Computed values

The Sb_Te defect in trigonal Cd2Mg2S3Te (P3m1) (1 in every 4 substituted) was studied in r²SCAN+rVV10 (remark: doubtful: the moment doesn't fit the electron count, so bands are partly filled on this k-mesh), where its total spin magnetic moment of the cell equals 0.556 Bohr magnetons and its maximum local spin moment equals 0.166 Bohr magnetons.